{"formula": "iridium", "sg": "Fm-3m, #225", "case": "(111) cleavage through a layer of substitutional Fe on Ir sites, iron sheet concentration 3.91/nm², equivalent to 1 in every 4 primitive planar cells, neutral supercell, split at an interlayer distance of 2.22 Å", "xc": "DFT (r2SCAN)", "remark": "this method missed its lab check", "relaxed ΔW_sep per Fe atom (bulk-to-surface E_seg, negative if embrittling) [eV]": 0.12, "relative change in relaxed cleavage energy compared with the pristine crystal [%]": 1.5}
{"formula": "elemental ruthenium", "sg": "P63/mmc, #194", "case": "(0001) cleavage through a layer of substitutional Fe on Ru sites, iron sheet concentration 3.95/nm², equivalent to 1 in every 4 primitive planar cells, neutral supercell, split at an interlayer distance of 2.13 Å", "xc": "r2SCAN+rVV10 on r2SCAN geometries", "remark": "the same calculation in r2SCAN missed its lab check", "relaxed ΔW_sep per Fe atom (bulk-to-surface E_seg, negative if embrittling) [eV]": -0.48, "relative change in relaxed cleavage energy compared with the pristine crystal [%]": -4.7}